When BiZnMg₁₄ (Amm2) is calculated with r2SCAN meta-GGA, the electrons per atom (filled shells, Zn 3d) is 10, the band centre from the Fermi level (filled shells, Zn 3d) is -7.38 eV, the electrons per atom (filled shells, Bi 6s) is 2.0, the band centre from the Fermi level (filled shells, Bi 6s) is -11.50 eV, the electrons per atom (filled shells, Bi 6p) is 4.6 and the band centre from the Fermi level (filled shells, Bi 6p) is -3.39 eV.
We ran r2SCAN+rVV10 on BaSe (R3m) and found that its electrons per atom (filled shells, Ba 5p) is 6.0, its band centre from the valence band top (filled shells, Ba 5p) is -12.22 eV, its electrons per atom (filled shells, Se 4p) is 5.5 and its band centre from the valence band top (filled shells, Se 4p) is -0.99 eV.
When Zr5NiPb3 (P63/mcm) is calculated with r2SCAN meta-GGA, the electrons per atom (filled shells, Pb 6p) is 3.0 and the band centre from the Fermi level (filled shells, Pb 6p) is -2.53 eV.
We ran r2SCAN+rVV10 on Pb₃K₂I₈ (C2/m) and found that its electrons per atom (filled shells, K 3p) is 6.0, its band centre from the valence band top (filled shells, K 3p) is -12.94 eV, its electrons per atom (filled shells, Pb 6s) is 2.0, its band centre from the valence band top (filled shells, Pb 6s) is -6.69 eV, its electrons per atom (filled shells, Pb 6p) is 1.6 and its electrons per atom (filled shells, I 5p) is 5.4.
When Al₂AgCu₂Ca (Cmmm) is calculated with r2SCAN meta-GGA, the electrons per atom (filled shells, Cu 3d) is 9.7, the band centre from the Fermi level (filled shells, Cu 3d) is -3.41 eV, the electrons per atom (filled shells, Ag 4d) is 9.8, the band centre from the Fermi level (filled shells, Ag 4d) is -5.48 eV, the electrons per atom (filled shells, Al 3p) is 2.8 and the band centre from the Fermi level (filled shells, Al 3p) is -3.16 eV.
We ran r2SCAN meta-GGA on CaTiGeO5 (C2/c) and found that its electrons per atom (filled shells, Ti 3d) is 1.9, its band centre from the valence band top (filled shells, Ti 3d) is -2.96 eV, its electrons per atom (filled shells, Ge 4s) is 0.5, its band centre from the valence band top (filled shells, Ge 4s) is -6.83 eV, its electrons per atom (filled shells, Ge 4p) is 1.0 and its band centre from the valence band top (filled shells, Ge 4p) is -4.01 eV.
We ran r2SCAN+rVV10 on Bi₃Ca₈Sb₃ (C2) and found that its electrons per atom (filled shells, Sb 5p) is 4.8 and its band centre from the Fermi level (filled shells, Sb 5p) is -1.38 eV.
We ran r2SCAN meta-GGA on NbVRh6 (P4/mmm) and found that its electrons per atom (filled shells, Nb 4d) is 4.0, its band centre from the Fermi level (filled shells, Nb 4d) is -3.33 eV, its electrons per atom (filled shells, V 3d) is 3.7, its band centre from the Fermi level (filled shells, V 3d) is -2.43 eV, its electrons per atom (filled shells, Rh 4d) is 8.2 and its band centre from the Fermi level (filled shells, Rh 4d) is -3.14 eV.